First-principles data

compound; symmetry; functional; ΔH_f [eV per atom]
RhZn3As3; P21; r²SCAN+rVV10; -0.24
CaGeSr; Pnma, no. 62; r²SCAN; -0.73
HfNiAs2; C2/m; r²SCAN+rVV10; -0.73
HfN5PZn3; Cc, no. 9; r²SCAN+rVV10; -0.75
CoN4Sc2V; P1, no. 1; r²SCAN; -1.19
BiNiY; P4/nmm, no. 129; r²SCAN; -0.60
BaGe2N5Nb; P212121, no. 19; r²SCAN; -0.61
Si3W4; I-43d, no. 220; r²SCAN; 0.07
Nb2Se5; P21/m; r²SCAN+rVV10; -0.85
N4SiSr2Zn2; P21/c, no. 14; r²SCAN; -0.80
AgO5PRu; Pnna, no. 52; HSE06+D3; -1.41
C2Mo2Ta; P21/c, no. 14; r²SCAN; -0.33
Co2NbTe6; C2/m, no. 12; r²SCAN+rVV10; -0.26
Be8CoFe2Mn; P-4m2, no. 115; r²SCAN; -0.22
BN2; Pa-3, no. 205; r²SCAN; 0.54
GeNi2Te5; R-3m, no. 166; r²SCAN+rVV10; -0.18